DFT results

rev-vdW-DF2 predicts that the band of the Si-N stretch of NH2 bonded to Hf and Si (the lower in wavenumber of 2 such; one mode per cell) at the reacting site after the step N-H* + HfBr4 → N-HfBr3* + HBr on NH₂/NH-terminated β-Si₃N₄(0001) (6.0 NH₂ nm⁻², 6.0 NH nm⁻²) (lateral cell size 1.5 nm²) (remark: such values missed their lab check in r2SCAN+rVV10; the product may have lower forms; less sure, as it couples to atoms that were held) has a band position (harmonic approximation) of 727 1/cm.